DFT results

- Na2SiGeH6 (Pm): DFT (r2SCAN) hole mass (harmonic mean over directions) 0.714 m_e
- Sn6SiC (#156): GFN1-xTB (tight binding) lowest optical phonon at the zone centre (negative if imaginary) -33.84 cm⁻¹
- HfNbTa2Ge2 (#63): MACE-MPA-0 (machine-learned potential) energy of formation -0.45 eV/atom
- ordered CuIn0.5Al0.5S2 (#121), -4.5% axial strain along [001] at fixed cross-section: PET-OMAD-S (machine-learned potential) energy relative to the unstrained cell 12.65 meV/atom, uniaxial stress, positive in tension -4.800 GPa
- YCu3P (#107): hybrid DFT (HSE06) lowest optical phonon at the zone centre (negative if imaginary) 122.0 cm⁻¹
- MgCd3Sn2O8 (R-3m): PET-OMat-S+D3(BJ) (machine-learned potential) shear modulus (Hill average) 39.64 GPa, Young's modulus (Hill average) 108.1 GPa, elastic constant C11 182.7 GPa, elastic constant C12 105.4 GPa, elastic constant C13 100.5 GPa, elastic constant C33 208.1 GPa
- NiC2N2SeS (#8): LDA+U volume 15.5 Å³/atom
- LiCd2GaS4 (#121), -1.5% isotropic strain within the (001) plane: DFT (r2SCAN) (remark: without LO-TO splitting) top optical phonon 351 cm-1
- Sr2HfSnO6 (C2/m): DFT (PBEsol) (remark: doubtful) hole mass (harmonic mean over directions) 2.082 m_e
- Rb2TlSbO4 (Imm2), on the lattice of Rb2TlPO4: PBEsol0 theoretical smallest direct gap 4.709 eV
- BeAg2TiSe4 (#82): DFT (r2SCAN) (remark: without LO-TO splitting) top optical phonon 438 cm-1
- Ga2Al2BP5 (#160): PET-OMat-S+D3(BJ) (machine-learned potential) elastic constant C44 45.55 GPa, Poisson's ratio (Hill average) 0.269, Vickers hardness (empirical estimate) 7.843 GPa, longitudinal speed of sound in a polycrystal 7.129 km/s, transverse speed of sound in a polycrystal 4.008 km/s, elastic Debye temperature 502.6 K
- ordered VSeBr0.5Cl0.5 (#6): HSE06+D3(BJ) theoretical band gap 1.13 eV
- SrCaCdAsSb (Cmc21), +2% uniaxial strain along [100]: hybrid DFT (HSE06) (remark: without LO-TO splitting) top optical phonon 215 cm-1
- ordered Hg0.25Zn0.75S (#115): HSE06@PBE theoretical band gap 2.26 eV
- ScPtLi2 (#123), at 10 GPa: hybrid DFT (HSE06) lowest optical phonon at the zone centre (negative if imaginary) 103.5 cm⁻¹
- In7PSb6 (#119): SevenNet-0 (machine-learned potential) lowest optical phonon at the zone centre (negative if imaginary) 23.44 cm⁻¹
- Ga4P3As (P3m1), +0.5% biaxial strain in the (11-20) plane: DFT (PBEsol) volume 20.9 Å³/atom
- ordered BeCd0.25Zn0.75S2 (#156): DFT (PBEsol) lowest optical phonon at the zone centre (negative if imaginary) 34.94 cm⁻¹, mean electronic relative permittivity 5.784, mean lattice thermal conductivity at 300 K 13.78 W/(m K), lattice thermal conductivity across the c axis at 300 K 16.63 W/(m K), lattice thermal conductivity along the c axis at 300 K 8.069 W/(m K), mean lattice thermal conductivity at 300 K with a single isotope of each element 14.50 W/(m K)
- TaNbWMo (P4mm): PET-OMat-S (machine-learned potential) shear modulus (Hill average) 59.72 GPa, Young's modulus (Hill average) 164.6 GPa, elastic constant C11 340.5 GPa, elastic constant C12 166.2 GPa, elastic constant C13 166.7 GPa, elastic constant C33 342.3 GPa; vs experiment: TaNbWMo (Im-3m): Young's modulus = 220 GPa (296 K, from compression stress-strain curve, compression test)
- MgTlSb (#129): DFT (r2SCAN) hole mass (harmonic mean over directions) 0.252 m_e
- MgTl2SiS4 (#121): hybrid DFT (HSE06) theoretical smallest direct gap 1.585 eV, hole mass (harmonic mean over directions) 0.672 m_e
- ordered GaP0.25As0.25Sb0.5 (#115): DFT (PBEsol) lowest optical phonon at the zone centre (negative if imaginary) 49.97 cm⁻¹
- BaAuGaGe2 (#119): DFT (r2SCAN) density 8.003 g/cm³, mean distance to the nearest neighbour 2.810 Å, lattice constant a 4.663 Å, lattice constant c 10.48 Å, mean distance from the Au site to its 4 nearest neighbours 2.682 Å